Calculated properties

crystal	space group	case	theory	remark	work function [eV]
(10-11) Ti2Ta surface	P6/mmm, hexagonal	11.3 Å film	MGGAC	doubtful: a label or description may not fit the structure that was computed	4.61
VW2Si6	C222	(001) surface, 19.3 Å film	LDA	-	4.60
Ni2AgIn	P-3m1	(10-10) surface, 10.2 Å film	LDA	-	4.46
(100) VHfTaC3 surface	I4mm, tetragonal	4.7 Å film	r2SCAN	-	3.97
Fe2CoNi3	P-3m1	(10-10) surface, 8.5 Å film	HSE06	doubtful: the cells may be in different spin or electronic states, so their differences needn't come from the stated change	4.15
(100) Pd8SbSe2 surface	C2/m, monoclinic	20.9 Å film	vdW-DF2	-	4.90
TaMo	P4/nmm	(100) surface, 9.6 Å film	r²SCAN+SOC	-	3.84
(10-11) Pd4Cu3Al2 surface	P-3m1, trigonal	9.9 Å film	BEEF-vdW	-	4.70
SrSb2	P21/m	(110) surface, 9.5 Å film	optB88-vdW	-	4.25
Cr2Rh3Pt4	C2/m	(001) surface, 7.6 Å film	PBEsol	not the ground state	4.82
(001) ScAu2Si surface	Cmcm, orthorhombic	13.9 Å film	HSE06	-	4.76
(001) Nb2B3 surface	Cmcm, orthorhombic	4.7 Å film	PBEsol	-	4.47
Hf3ZrPd2	P4mm	(110) surface, 6.9 Å film	r2SCAN	-	3.86
(001) AgZn4 surface	C2/m, monoclinic	11.6 Å film	HSEsol	-	4.16
Mg3Sc4Cu	P4/mmm	(110) surface, 4.6 Å film	PBEsol	-	3.51
(11-20) La2CoCuO6 surface	R-3, rhombohedral	5.5 Å film	PBEsol	-	5.15
TiTaZnC	-	(11-20) film, about 9 Å thick (on the ordered crystal's own axes), with Hf for the outermost Ti	MS-B86bl	-	2.93
(010) Y2CoMnO6 surface	P21/c, monoclinic	5.6 Å film	PBEsol	-	4.91
TiTaMoRh	F-43m	(110) surface, 11.1 Å film	optB86b-vdW	-	4.72
(0001) D019 WIr3 surface	P63/mmc, hexagonal	4.4 Å film	PBEsol	-	5.32
(010) titanium monosilicide surface	Cmcm, orthorhombic	14.0 Å film	vdW-DF2	-	3.89
HfTaSe2Te2	Cm, monoclinic	2D slab, 3 layers	LDA	doubtful	4.64
In2BiO5	C2/c	(100) surface, 10.3 Å film	HSEsol+SOC	doubtful: the cell's symmetry or starting geometry may have kept it from a lower structure	5.73
(110) NiFe surface	I41/amd, tetragonal	9.9 Å film	PBEsol	-	4.27